HSE06@PBE predicts that GaAl5PSb4As [Pm] has a calculated lowest direct bandgap of 1.056 eV. HSE06@PBE predicts that HfSnO4 [P4/mmm] (at 12 GPa) has a calculated lowest direct bandgap of 2.821 eV. DFT-HSE06 predicts that Cd$_{2}$SSe [P3m1] has a calculated lowest direct bandgap of 1.736 eV. DFT-PBE gives Sn$_{2}$SrCaO$_{6}$ [P4/mmm] (at 3 GPa) a calculated lowest direct bandgap of 2.319 eV.